Simulation summary

## CF3 adsorbed on the clean Ru(0001) surface, coverage 0.99 per nm², intact
rev-vdW-DF2 results
shortest bond length between an C atom of the adsorbate and an Ru atom of the surface: 2.10 Å